Calculated properties

Task: estimate the r2SCAN result for Cu2SiS3 (Cmc21, No. 36) (-3% equibiaxial strain in (001)) (remark: without LO-TO splitting).
Answer: top zone-centre optical mode 581 cm⁻¹

Q: What does HSE06 give for Ag2HgGeS4 (I-42m, No. 121) (-1% equibiaxial strain in (001)) (remark: without LO-TO splitting)?
A: The top zone-centre optical mode is 387 cm⁻¹.

Task: estimate the r2SCAN result for CaIn2Se4 (I422, No. 97) (remark: without LO-TO splitting).
Answer: top zone-centre optical mode 248 cm⁻¹

Q: What does Stillinger-Weber (force field) give for ordered Hg0.5Zn0.5S (Pmn21, No. 31) (remark: without LO-TO splitting)?
A: The top zone-centre optical mode is 451 cm⁻¹.

Q: What does PBEsol give for CsH2N (P1, No. 1) (remark: without LO-TO splitting)?
A: The top zone-centre optical mode is 3352 cm⁻¹.

Task: estimate the PBEsol result for LiAgGa2Te4 (I-4, No. 82) (+3.6% [110] uniaxial strain, lateral dimensions fixed) (remark: without LO-TO splitting).
Answer: top zone-centre optical mode 301 cm⁻¹

Q: What does r2SCAN give for Ga2Al4P5As (P3m1, No. 156) (remark: without LO-TO splitting)?
A: The top zone-centre optical mode is 477 cm⁻¹.

Q: What does PBEsol give for TaNiCuAl (F-43m) (remark: without LO-TO splitting)?
A: The top zone-centre optical mode is 290 cm⁻¹.

Q: What does vdW-DF-C09 give for BaCuSn (P63/mmc, No. 194) (remark: without LO-TO splitting)?
A: The top zone-centre optical mode is 178 cm⁻¹.

Q: What does PBEsol give for Ba2LuPdO6 (Fm-3m, No. 225) (remark: without LO-TO splitting)?
A: The top zone-centre optical mode is 698 cm⁻¹.

Task: estimate the r2SCAN result for NiSn (P63/mmc, No. 194) (remark: without LO-TO splitting).
Answer: top zone-centre optical mode 258 cm⁻¹

Q: What does MACE-MPA-0 (machine-learned potential) give for InMnP (P4/nmm, No. 129) (remark: without LO-TO splitting)?
A: The top zone-centre optical mode is 302 cm⁻¹.

Task: estimate the PET-OMAD-S (machine-learned potential) result for AgSb3S6 (P-1, No. 2) (constrained to the AgBi3S6 lattice) (remark: without LO-TO splitting).
Answer: top zone-centre optical mode 296 cm⁻¹

Q: What does PBEsol give for Pb2MgSnTe4 (R3m, No. 160) (+2% equibiaxial strain in (11-20)) (remark: without LO-TO splitting)?
A: The top zone-centre optical mode is 198 cm⁻¹.

Q: What does r2SCAN give for InGa2P3 (C222) (remark: without LO-TO splitting)?
A: The top zone-centre optical mode is 375 cm⁻¹.

Q: What does HSE06 give for cobalt distannide (CoSn2) (I4/mcm, No. 140) (uniaxial strain ε = +2.4% along [100]) (remark: without LO-TO splitting)?
A: The top zone-centre optical mode is 233 cm⁻¹.